According to rVV10, monoclinic CoGe in C2/m has a formation energy from the elements of -0.1 eV per atom.